Computed values

At the PBEsol ΔSCF on HSE06 geometries level, an O atom (bonded to 3 Zr at 1.99 to 2.12 Å; 2.6 Å from the defect's centre; 1.5 Å into the amorphous ZrO2 from the interface) at an O vacancy (charge +2; 1.9 Å into the amorphous ZrO2 from the interface) in a stack of amorphous Al2O3 capped with amorphous ZrO2 (remark: atoms' shifts narrowly missed their lab check; one small model of the interface; includes a wider rearrangement of the stack; atoms move off their sites; the defect has rebonded away from its first site) shows an O 1s core-level shift relative to the same atom in the defect-free structure of 0.31 eV, an initial-state contribution to the O 1s core-level shift relative to the same atom without the defect of 0.34 eV and a final-state relaxation contribution to the O 1s BE shift vs. the same atom with no defect of -0.03 eV.
According to r2SCAN+rVV10, the band of the symmetric Hf-O stretch of O bonded to two Hf (mixed with the symmetric Hf-O stretch of OH bonded to two Hf; one mode per cell) at the reacting site after the step Hf-O-H* + HfCl4 → Hf-O-HfCl3* + HCl (earlier: HfCl4 binds at O-H and loses Cl as HCl, then H2O replaces the grafted group's Cl with OH, releasing HCl (three times)) on α-cristobalite SiO2(101) with 4.9 single silanols per nm² (1.6 nm² cell) (remark: such values missed their lab check in r2SCAN+rVV10; the product may have lower forms; less sure, as it couples to atoms that were held) has a harmonic frequency of 629 cm-1.
At the HSE06-D3(BJ)//r2SCAN+rVV10 level, the reaction Si-H* + In(acac)3 → Si-In(acac)2* + Hacac (ligand exchange on a hydrogen-ended surface) on H-terminated Si(100)-(2×1) with one H per dimer atom (1.18 nm² cell) (remark: not checked against measurements; crowded by its periodic images) shows an activation energy from the adsorbed state of 1.76 eV, an energy of the transition state with respect to the infinitely separated reactants of 0.81 eV, a reverse activation barrier Ea,r with respect to the adsorbed products of 1.64 eV and an overall barrier Eb (biggest climb from any state to a downstream state, up to and including desorption) of 1.76 eV.
According to rev-vdW-DF2 on r2SCAN+rVV10 geometries, one H2S molecule on free-standing monolayer h-BN with a triangular 16-atom hole (ten B and six N) whose 12 rim atoms are replaced by O (the relaxed defect's two sides differ, and one is called the upper) (remark: r2SCAN+rVV10 missed its lab check on the few such cases measured) has a signed depth of the upper-side physisorption well (negative if bound) of -0.245 eV.
At the harmonic transition-state theory on RPBE//rev-vdW-DF2 level, the surface reaction AlH(CH3)2Cl(ads) + NiCl(ads) → AlH(CH3)Cl(ads) + Ni(CH3)Cl(ads) on Al-terminated NiAl(100) shows a log10(k_rev/s⁻¹) at 300 °C, per site at unit coverages of 3.5.
At the harmonic transition-state theory on r2SCAN+rVV10//rev-vdW-DF2 level, the reaction Hf(cyclo[CCHCHCHCH])Cp(NH)* → Hf(cyclo[CCHCHCHCH])(NH)* + (Cp)* on Hf/N-terminated HfN(100) (remark: the same calculation in rev-vdW-DF2 missed its lab check on barriers) shows a decadic logarithm of the forward rate coefficient in s⁻¹ at 200 °C of 4.8, a decadic logarithm of the forward rate coefficient in s⁻¹ at 300 °C of 6.1, a decadic logarithm of the forward rate coefficient in s⁻¹ at 400 °C of 7.1 and a log10(k_rev/s⁻¹) at 300 °C, per site at unit coverages of 9.9.
According to HISS, a N atom occupying an O lattice site in HfO4Zr (No. 7) (on the O site with 2 Hf + 2 Zr neighbours at a mean 2.19 Å, and after taking an electron on the O site with 2 Hf + 2 Zr neighbours at a mean 2.19 Å, net spin 0 μB at charge +5 and 1 μB at charge +4, in a metastable form at charge +4) (remark: it has rearranged away from the named sites; one charge is never the lowest (negative U); an unsure charge correction; a lower structure may be missing) has a total mass-weighted distortion ΔQ (+5/+4) of 5.27 amu^½ Å and a largest single-atom relaxation between charge states +5 and +4 of 0.31 Å.
At the DFT-LDA level, wurtzite-structure Zn0.67Mg0.33O with 4.17% of its cation sites occupied by Sr (stress-free, one quasi-random Zn30Mg16Sr2O48 cell, uniform polarization reversal through the layered hexagonal structure) (remark: the same calculation in r2SCAN+rVV10 missed its lab check; real films switch at far lower fields) shows a forward intrinsic coercive field (maximum-slope estimate from the switching path) of 11.9 MV/cm and an intrinsic coercive field from max. dE/dP along the path, backward switching of 12.6 MV/cm.
According to r2SCAN meta-GGA, Sn at the (21-31) twin boundary in hcp Ru (one solute atom per 0.93 nm²) (remark: not checked against measurements; the host has moments that may be an artifact) has a free-surface segregation energy, ΔE_seg^FS, relative to substitutional solute in bulk Ru, for the lowest-energy site on either fracture surface (negative = segregation favored) of -3.10 eV.
At the r2SCAN meta-GGA level, Ag on Zn's site in zinc-blende ZnSe (F-43m) (in its lowest form at each charge) (remark: not checked against measurements) shows a (-1/0) charge transition level above the VBM of 0.27 eV, a rate of change with pressure of ET − EV for the (0/-1) level of 2 meV/GPa and a pressure derivative of the (0/-1) level depth below the conduction-band minimum of 64 meV/GPa. In experiments on ZnSe (F-43m), the defect level above the valence band is 431 meV (for Ag, acceptor, approximate value, photoluminescence).
According to RPBE, zinc at the coincidence-lattice interface between Ru(0001) and the N-terminated (000-1) face of wurtzite-structure AlN (one solute atom per 0.76 nm², matched at 4:3 surface cells, rotated by 30°, AlN strained by 0.5% and 0.5%) (remark: the same calculation in r2SCAN missed its lab check; an idealized interface, with no sites tried inside the AlN; includes a transfer of charge that parted faces wouldn't have) has a ΔW_sep per solute atom (Rice-Wang), solute on the AlN fracture surface, negative for embrittlement of -1.71 eV.
According to LC-ωPBE-D3(BJ)/SMD//B3LYP-D4, the Si-N bond-breaking reaction in wet etching of silicon nitride (modeled as a Si(NHSiH3)2(NH2)-NH2 cluster) by aqueous OH⁻ with N(CH3)4⁺ (3 further explicit waters, etchant at 1 mol/L, its parts already together, associative path) (remark: this method missed its lab check; the change with temperature is unreliable; ωB97M-V's Si-N barriers are far below those from measured etch rates) has a decadic logarithm of the Eyring–Polanyi rate per bond in s⁻¹ at 80 °C with the pre-formed etchant complex at 1 mol dm⁻³ of 3.6.
According to r2SCAN molecular dynamics, the N recoil in N2OSi2 (sinoite structure, axes c < b < a, bonded to 3 Si, 200-atom cell at 0 K, kicked about 3° off [100], 59° from pointing at a bonded neighbour, on a line that passes 1.1 Å from the O atom 2.5 Å ahead, one trajectory after a recoil of 18.8 eV) has a recoil atom kinetic energy after 26.95 fs of 3.27 eV, a recoil atom kinetic energy after 38.87 fs of 2.14 eV, a recoil atom kinetic energy after 59.47 fs of 0.85 eV, a recoil atom kinetic energy after 89.31 fs of 0.35 eV, a recoil atom kinetic energy after 131.42 fs of 0.02 eV and a recoil atom kinetic energy after 194.57 fs of 0.04 eV.
At the level of a collision-limit estimate on r2SCAN-D4//PBE0-D3(BJ), the gas-phase reaction In(iPr-amd)3 → In(iPr-amd)2 + iPr-amd (iPr-amd: N,N'-diisopropylacetamidinato) (remark: not checked against measurements) shows a log₁₀ of the upper-bound high-pressure-limit rate coefficient in s⁻¹ at 400 °C of -2.2.
At the rev-vdW-DF2 level, the saddle-point configuration for an inward B hop at the (Al,Rh)-terminated RhAl(110) surface (1.3 B atoms/nm², between its most stable site on the surface and that up to 2.15 Å deep) (remark: run without spin, though it may be magnetic) shows a frequency ν of the softer of the two B vibrations perpendicular to the diffusion path, host held fixed of 626 cm-1 and a higher frequency of the two B modes orthogonal to the reaction coordinate in a rigid host of 808 cm-1.
At the HSE06 on r2SCAN geometries level, Ce_Mg-doped MgZnO2 (Pmc21) at 6.25% site fraction, 1.3×10²¹ Ce/cm³ (ordered alloy, periodic array of neutral dopants, at the undoped r2SCAN lattice, no spin-orbit coupling) (remark: this method missed its lab check) shows a Moss–Burstein shift from rigid-band filling of the pure host to the same electron concentration of 1.117 eV, an electron effective mass from the plasma frequency (undoped host, rigid bands, same n) of 0.488 m₀ and a ħω_p (unscreened, undoped host in the RBA, equal electron density) of 1.93 eV.
According to r2SCAN meta-GGA, an added Ru atom in a-CaMgSi2O6 (charge +2, mean over cells' lowest sites) (remark: a learned potential made the glass) has a Bader partial charge of ruthenium of 1.11 e and a spin moment of the whole cell (N↑ − N↓) of 1 μB.
At the PBE0-D3(BJ)/SMD//B3LYP-D4 level, the aqueous cleavage of the Ge-Ge bond of Ge(GeH3)(OH)2-GeH3 (a cluster model of germanium) by HF2⁻ (4 further explicit waters, etchant at 1 mol/L, associative path) (remark: this method missed its lab check; ωB97M-V's barriers for Ge and SiGe are far above those from measured etch rates) shows a Δ‡G at 25 °C (greatest increase from the reactants or any preceding local minimum) of 113.0 kJ/mol and a log10 of the pseudo-first-order Eyring rate constant per bond in s⁻¹ at 25 °C and 1 mol/L etchant of -7.0.
According to HSE06 (partly with r2SCAN force constants) + T-matrix and Boltzmann transport, a Fe atom occupying a Si lattice site in 3C-CSi (No. 216) (charge +2, 2 unpaired electrons, no free-carrier scattering) (remark: the same calculation in r2SCAN missed its lab check on dopants that give free carriers; the defect's scattering is probably a little low; leaves out scattering by the defect's spin or reorientation; may not be converged in the phonon mesh; from a small supercell, whose images affect the defect strongly) has a phononic thermal conductivity at 300 K with 1 × 10¹⁷ defects per cubic centimeter of 540 W/(m K), a 300 K lattice thermal conductivity at a defect density of 1E18 cm-3 of 526 W/(m K), a κL at 300 K with 1 × 10¹⁹ defects/cm³ of 445 W/(m K), a lattice thermal conductivity κL (300 K, 1e20 defects/cm³) of 256 W/(m K) and a lattice thermal conductivity κL (300 K, 1e21 defects/cm³) of 110 W/(m K).
According to GGA-PBEsol, diffusion of the pair of substitutional Cl and a vacancy on Si sites along the (101) twin boundary in MnP-type NiSi (remark: not checked against measurements) has an energy barrier to migration along [010] of 2.06 eV, an energy barrier to migration along [-101] of 1.95 eV, an excess migration barrier over bulk for the easiest direction of 0.48 eV and a migration barrier in the easiest direction minus the bulk's, plus the segregation energy of -0.25 eV.
According to optB88-vdW//rev-vdW-DF2, the reaction Ni(iPr-dad)2(g) + 38 O3(g) → Ni(s) + 12 CO2(g) + 4 HCN(g) + 38 O2(g) + 14 H2O(g) (iPr-dad: 1,4-diisopropyl-1,4-diazabutadiene) (remark: this method missed its lab check, putting depositions too far uphill) has a ΔEel for the reaction of -123.01 eV, a ΔG_rxn (200 °C, each gas at 1 bar) of -143.66 eV, a ΔG_rxn (300 °C, each gas at 1 bar) of -147.98 eV and a ΔG_rxn (400 °C, each gas at 1 bar) of -152.21 eV.
At the HISS level, defect complex of an oxygen vacancy and an added sulfur atom near the a-SiO2/a-InGaZnO4 heterointerface (model 2) (1.3 Å into the amorphous InGaZnO4 from interface 2) (remark: one site in one model; the passivant doesn't stay bonded at the defect; includes a wider rearrangement of the stack; an unsure charge correction; its depth differs with its charge; the same calculation in HSE06 missed its lab check) shows an ε(+6/+4) − E_VBM, a-InGaZnO4 of 2.25 eV.
According to r2SCAN meta-GGA, an O atom (neighbours Zn at 1.91 Å (which has 4 O), In at 2.06 Å (5 O), In at 2.14 Å (4 O); 3.15 Å from the defect) at an O vacancy (charge 0; the missing O was bonded to 1 In and 3 Zn; nearest metals In at 1.4 Å, Zn at 1.9 Å, Zn at 2.0 Å, Zn at 2.2 Å and Zn at 3.2 Å) in amorphous In-Ga-Zn-O (In:Ga:Zn = 2:1:3) (remark: such values missed their lab check; a learned potential made the glass) has a ¹⁷O quadrupolar coupling constant C_Q of 4.87 MHz and an asymmetry parameter η of the electric field gradient tensor of 0.39.
According to LAK on r2SCAN geometries, an O atom (bonded to 1 In and 3 Zn; 3.64 Å from the defect) at interstitial H (charge -1; as a hydroxyl; nearest metals Zn at 2.3 Å, In at 2.4 Å, Zn at 2.5 Å, Zn at 2.6 Å and In at 3.1 Å) in amorphous In-Zn oxide (In:Zn = 1:2) (remark: such values missed their lab check; a learned potential made the glass; it may ionize in a larger cell; metals trap two of the electrons, and in HSE06 such forms are almost never as stable as charge +1; includes a lasting rearrangement of the glass) has a ¹⁷O quadrupolar coupling constant C_Q of -1.46 MHz.
According to r2SCAN+rVV10 on rescaled r2SCAN geometries, the bound Cl–vacancy pair, with the vacancy on the N site, in NNb2 (No. 162) (the lowest of the inequivalent N sites, Cl next to 6 Nb, including the vacancy's formation, Cl taken from Cl2 gas, removed N referred to the pure element) (remark: not checked against measurements) has a solution energy without ZPE correction of 5.05 eV and a ΔE_sol (with r2SCAN ZPE correction) of 5.10 eV.
According to DD-r2SCAN, a N atom occupying an O lattice site in O4SiZr (No. 141) (net spin 1 μB at charge +2 and 0 μB at charge +1, in a metastable form at charge +1) (remark: one charge is never the lowest (negative U); the same atoms are lower as another defect) has a (+1/+2) charge transition level above the VBM of 2.22 eV and a (+1/+2) charge transition level below the CBM of 5.46 eV.
At the r2SCAN+rVV10 level, the etch step (*Ge)3GeF + HF(g) + NH3(g) → (*Ge)2GeF2 + *GeH + NH3(g) (HF breaking the Ge-Ge back bond, with NH3 as the proton's relay) on Ge(111), with one H on each top Ge atom (1.25 nm² cell) shows a change in outward dipole moment per cell after the reaction step and removal of any gaseous product, relative to the surface before the step of -0.12 e Å.
At the r2SCAN meta-GGA level, Zr on Hf's site next to interstitial Cu in monoclinic HfO2 (P21/c) (in its lowest form at each charge) (remark: not checked against measurements) shows a relaxation volume at charge -1, Fermi level at the top of the valence band of 13.4 Å^3, a charge-state -1 relaxation volume, Fermi level pinned to the conduction band edge of 12.5 Å^3, a change in formation energy per unit tensile biaxial strain in the (001) plane for charge state -1 with the Fermi level at the valence band maximum of -205 meV/% and a first derivative of the defect formation energy with respect to tensile strain, [100] uniaxial stress, q = -1, Fermi level pinned at the top of the valence band of -149 meV/%.
At the PBE0-D3(BJ) on r2SCAN+rVV10 geometries level, the reaction Si-O + NH3 → Si-NH2 + H-O of one molecule with one Si-O bond in amorphous TiSi2O6 (at one 1.61 Å bond picked for a low product, with the attacked Si bonded to 4 O, and the leaving O to 1 Si and 1 Ti at an angle of 159° to the bond) (remark: the same calculation in r2SCAN+rVV10 missed its lab check on reaction energies; a learned potential made the glass; other bonds change too; the search is unsure in glasses with a metal; includes a lasting rearrangement of the glass) shows a ΔE_rxn (vs. free molecule + empty glass, negative = favourable) of -0.81 eV.
At the PBEsol on HSE06 geometries level, the Zr–Zr complex (Zr_Al–Zr_Al) in AlN (charge +1, spin 1/2, about Cs symmetry, nucleus: N with 3 Al at 1.87 to 1.89 Å and 1 Zr at 2.09 Å, 2.09 Å from the atom with the most spin, mean of 2 alike) shows a ¹⁴N isotropic hyperfine coupling constant of 7.13 MHz, a dipolar hyperfine coupling T of ¹⁴N (A∥ = A_iso + 2T) of 1.74 MHz, a ¹⁴N quadrupole coupling constant e²qQ/h of -0.89 MHz and a ∫(ρ↑ − ρ↓) dV over the atom's Voronoi cell of 0.037 electrons.
According to LAK on r2SCAN geometries, an H atom (neighbours In at 2.02 Å (which has 5 O), In at 2.11 Å (4 O); nearest O at 2.67 and 2.74 Å) at an O vacancy holding one H (charge -1; as H on metal; the missing O was bonded to 4 In; nearest metals In at 2.2 Å, In at 2.3 Å, In at 2.5 Å, In at 2.6 Å and Ga at 3.5 Å) in amorphous In-Ga-Zn oxide (In:Ga:Zn = 3:1:1) (remark: such values missed their lab check, which had only other elements; a learned potential made the glass; it may ionize in a larger cell; metals trap two of the electrons, and in HSE06 such forms are almost never as stable as charge +1) has a ²H QCC (C_Q) of -0.022 MHz and an asymmetry parameter η of the electric field gradient tensor of 0.81.
According to r2SCAN meta-GGA, interstitial H in ZnTe (F-43m) (net spin 0 μB at charge +1 and 1 μB at charge 0) (remark: one charge is never the lowest (negative U); such values missed their lab check) has an energy released on relaxing charge state +1 from the equilibrium geometry of charge state 0 to its own of 0.62 eV, a Huang–Rhys factor in charge state +1, starting from the geometry of charge state 0 of 31, a ħω_eff, charge state q = +1, along the +1/0 configuration coordinate of 19 meV, an energy released on relaxing charge state 0 from the equilibrium geometry of charge state +1 to its own of 0.64 eV, a Huang–Rhys factor in charge state 0, starting from the geometry of charge state +1 of 33 and a ħω_eff, charge state q = 0, along the +1/0 configuration coordinate of 19 meV.